Q: What does r²SCAN+rVV10 give for AlHTe (space group Pnnm, No. 58)?
A: The ρ_calc is 3.78 g/cc, the formation energy ΔEcp relative to the most competing phases is 34 meV/atom and the E_coh is 3.16 eV/atom.

Q: What does r²SCAN give for Nb4Si3 (space group C2/c, No. 15)?
A: The average volume per atom is 15.8 Å³/atom.

Q: What does AFQMC on cohesion (with the RPA's size correction) give for magnesium cyanamide (space group R-3m, No. 166)?
A: The AFQMC cohesive energy is 5.40 eV/atom and the fraction of the cohesive energy due to electron correlation is 38 %.

Q: What does r²SCAN give for Cu2Mg2O3 (space group Pm, No. 6)?
A: The maximum local magnetic moment is 0.58 Bohr magnetons, the net magnetization is 0.00 T, the absolute spin polarisation at the Fermi level is 2 % and the magnetic energy difference ΔE = E_other − EFM (lowest-energy other order) is -46 meV per magnetic atom.

Task: estimate the r²SCAN+rVV10 result for Be3Bi2P4 (space group P1, No. 1).
Answer: formation energy -0.22 eV/atom

Q: What does r²SCAN+U+rVV10 give for CuCoO(AsO4) (space group P-1, No. 2)?
A: The maximum local magnetic moment is 1.91 Bohr magnetons, the net magnetization is 0.00 T and the magnetic energy difference ΔE = E_other − EFM (lowest-energy other order) is -10 meV per magnetic atom.

Task: estimate the HSE06 fit to orders result for Cr2Mo4O9 (space group P-3c1, No. 165) (transition: Néel).
Answer: mean-field Néel temperature T_N from HSE06 energy mapping 2085 K, Curie-Weiss temperature from HSE06 energy mapping -1754 K, magnon band width W_mag (HSE06 fit to spin configurations) 374 meV and spin-wave velocity vsw from exchange constants fitted to magnetic orders in HSE06 42.8 km/s

Q: What does r²SCANh give for Rb3Bi2CuS5 (space group P2/c)?
A: The magnetic moment is 0.00 μ_B/atom.